m-HfO2 (P21/c) with 3.12% S on the anion sublattice, σ = 0, Hf32O62S2 supercell; r²SCAN+rVV10; mean Bader charge of Hf 2.71 e; mean Bader charge of O -1.36 e; mean Bader charge of S -1.16 e
antipolar orthorhombic (Pbca) Hf0.5Zr0.5O2 with N on 1.56% of the anion sites and F on 1.56% of the anion sites, fully relaxed Hf16Zr16O62NF supercell, one special quasi-random structure; r²SCAN+rVV10; mean Bader charge of Hf 2.73 e; mean Bader charge of Zr 2.68 e; mean Bader charge of O -1.36 e; mean Bader charge of F -0.82 e; mean Bader charge of N -1.69 e
polar o-phase (Pca21) HfO2 containing uncompensated O vacancies at a site concentration of 3.12%, in-plane lattice fixed to that of the (001)-oriented polar phase under -2% biaxial strain, own lowest-energy orientation, Hf32O62 supercell; r²SCAN+rVV10; mean Bader charge of Hf 2.65 e; mean Bader charge of O -1.37 e
Pca2₁ HfO2 with 6.25% Mg on cation sites, compensated by vacancies on 3.12% of O sites, (111) film, 0% epitaxial strain, one Hf30Mg2O62 SQS supercell; r²SCAN+rVV10; mean Bader charge of Hf 2.73 e